{"compound": "Y3PbS4", "space_group": "No. 221", "method": "LDA", "longitudinal wave velocity of the polycrystalline aggregate [km s⁻¹]": 5.123, "polycrystalline transverse sound velocity [km s⁻¹]": 2.776, "Debye temperature (elastic) [K]": 333.8}
{"compound": "MoW3", "space_group": "No. 225", "method": "PBEsol", "longitudinal wave velocity of the polycrystalline aggregate [km s⁻¹]": 5.476, "polycrystalline transverse sound velocity [km s⁻¹]": 2.955, "Debye temperature (elastic) [K]": 392.8}
{"compound": "cubic SrF2", "space_group": "Fm-3m", "expt.": "longitudinal speed of sound 5.248 km/s (fluorite, 295 K, Hill average of single-crystal constants, ultrasonic pulse), transverse speed of sound 2.845 km/s (300 K, Hill average of single-crystal elastic constants), Debye temperature 380 K", "method": "LDA", "longitudinal wave velocity of the polycrystalline aggregate [km s⁻¹]": 5.441, "polycrystalline transverse sound velocity [km s⁻¹]": 2.872, "Debye temperature (elastic) [K]": 386.4}
{"compound": "NbW", "space_group": "No. 221", "method": "PBEsol", "longitudinal wave velocity of the polycrystalline aggregate [km s⁻¹]": 5.118, "polycrystalline transverse sound velocity [km s⁻¹]": 2.476, "Debye temperature (elastic) [K]": 325.6}